r²SCAN+rVV10 predicts that pseudomorphic copper on aluminum (110) (remark: this method missed its lab check on wetting; two layers have merged into one denser, buckled layer) has an energy cost per atom of growing monolayer 2 from strain-free bulk metal of 0.45 eV and an energy cost per atom of growing monolayer 3 from strain-free bulk metal of -0.14 eV.